Pb5Sn2Te7 (Immm, no. 71), Immm order with 29% unlike pairs; MACE-MPA-0 (machine-learned potential); relative energy taking the Immm atomic ordering with 48% unlike-species pairs as zero 0.649 meV per atom